Computed values

r2SCAN+rVV10 gives cubic Ag(100)/cubic TiN(100) a work of interfacial separation of 1.59 J/m^2, a minimum interfacial distance of 2.37 Å and a ΔΦ (Ag relative to TiN) of 1.42 eV.
r2SCAN+rVV10 gives P4/nmm SrHCl(001) on Pnma CsPbBr3(010) a work of interfacial separation of 0.361 J/m^2, a minimum interfacial distance of 2.93 Å and a dipole-induced potential shift at the interface of -0.242 eV.
r2SCAN+rVV10 predicts that cubic Si(110)/cubic OsSi(110) has a work of interfacial separation of 3.12 J/m^2, a minimum interfacial distance of 2.27 Å and a dipole-induced potential shift at the interface of -0.453 eV.
r2SCAN+rVV10 gives rhombohedral RbDyO2(10-14)/cubic ZnS(110) a work of interfacial separation of 0.684 J/m^2, a minimum interfacial distance of 1.95 Å and a dipole-induced potential shift at the interface of -2.62 eV.
r2SCAN+rVV10 gives cubic Bi12SiO20(110)/cubic Na2Te(110) a work of interfacial separation of 0.711 J/m^2, a minimum interfacial distance of 2.26 Å and a dipole-induced potential shift at the interface of 0.374 eV.
r2SCAN+rVV10 gives trigonal Sc2C(01-11)/cubic ZnS(110) (remark: this method failed a lab check: work of separation) a work of interfacial separation of 1.54 J/m^2.
r2SCAN+rVV10 predicts that cubic CaO(100)/orthorhombic GeSe(100) has a work of interfacial separation of 0.548 J/m^2, a minimum interfacial distance of 1.90 Å and a dipole-induced potential shift at the interface of -1.61 eV.
r2SCAN+rVV10 predicts that Fm-3m TiN(100) on Fd-3m LaMg2(110) has a work of interfacial separation of 1.57 J/m^2, a minimum interfacial distance of 2.06 Å and a ΔΦ (TiN relative to LaMg2) of -0.809 eV.
r2SCAN+rVV10 predicts that rhombohedral Sb2Te3(0001)/monoclinic V2O5(001) has a work of interfacial separation of 0.405 J/m^2, a minimum interfacial distance of 2.96 Å and a dipole-induced potential shift at the interface of -2.72 eV.
r2SCAN+rVV10 predicts that cubic Au(100)/cubic YP(100) has a work of interfacial separation of 1.70 J/m^2, a minimum interfacial distance of 2.49 Å and a ΔΦ (Au relative to YP) of 1.14 eV.
r2SCAN+rVV10 predicts that TiO2(101) (I41/amd)/cubic GaN(110) has a work of interfacial separation of 0.827 J/m^2, a minimum interfacial distance of 1.92 Å and a dipole-induced potential shift at the interface of 0.105 eV.
r2SCAN+rVV10 predicts that P42/mnm GeO2(110) on Fm-3m ZrO2(110) has a work of interfacial separation of 1.61 J/m^2, a minimum interfacial distance of 1.79 Å and a dipole-induced potential shift at the interface of 2.96 eV.
r2SCAN+rVV10 predicts that trigonal SnS2(0001)/monoclinic GdNbO4(110) has a work of interfacial separation of 0.411 J/m^2, a minimum interfacial distance of 2.81 Å and a dipole-induced potential shift at the interface of 0.218 eV.
r2SCAN+rVV10 predicts that rhombohedral Bi2Te2Se(0001)/rhombohedral Bi2Se3(0001) has a work of interfacial separation of 0.305 J/m^2, a minimum interfacial distance of 3.77 Å and a dipole-induced potential shift at the interface of -0.159 eV.
r2SCAN+rVV10 gives tetragonal Ba2PbO4(001)/cubic PbS(100) a work of interfacial separation of 0.955 J/m^2, a minimum interfacial distance of 2.62 Å and a dipole-induced potential shift at the interface of -1.98 eV.
r2SCAN+rVV10 gives Fm-3m RbI(110) on P63/mmc K3As(0001) a work of interfacial separation of 0.265 J/m^2, a minimum interfacial distance of 3.48 Å and a dipole-induced potential shift at the interface of 0.162 eV.
r2SCAN+rVV10 predicts that cubic BaF2(110)/trigonal B2O3(01-11) has a work of interfacial separation of 0.525 J/m^2, a minimum interfacial distance of 1.45 Å and a dipole-induced potential shift at the interface of -1.69 eV.
r2SCAN+rVV10 gives Fm-3m LiF(100) on P63/mmc AgCoO2(0001) a work of interfacial separation of 0.279 J/m^2, a minimum interfacial distance of 2.29 Å and a dipole-induced potential shift at the interface of -1.77 eV.
r2SCAN+rVV10 predicts that cubic Ag(110)/cubic ZnSe(110) (remark: this method failed a lab check: work of separation) has a work of interfacial separation of 0.826 J/m^2.
r2SCAN+rVV10 predicts that cubic CuI(110)/cubic NbFeSb(110) has a work of interfacial separation of 1.70 J/m^2, a minimum interfacial distance of 2.56 Å and a dipole-induced potential shift at the interface of 0.308 eV.
r2SCAN+rVV10 predicts that cubic TiW(110) [bcc (110)]/cubic AlSb(110) (remark: this method failed a lab check: work of separation) has a work of interfacial separation of 2.71 J/m^2.
r2SCAN+rVV10 predicts that cubic Fe3Si(110)/cubic FeCo(110) has a work of interfacial separation of 5.49 J/m^2, a minimum interfacial distance of 2.40 Å and a ΔΦ (Fe3Si relative to FeCo) of -0.218 eV.
r2SCAN+rVV10 gives cubic TiN(100)/hexagonal Be(0001) a work of interfacial separation of 1.61 J/m^2, a minimum interfacial distance of 1.74 Å and a ΔΦ (TiN relative to Be) of -2.58 eV.
r2SCAN+rVV10 gives cubic HfN(100)/hexagonal V2AlC(0001) a work of interfacial separation of 3.02 J/m^2, a minimum interfacial distance of 2.29 Å and a ΔΦ (HfN relative to V2AlC) of -2.65 eV.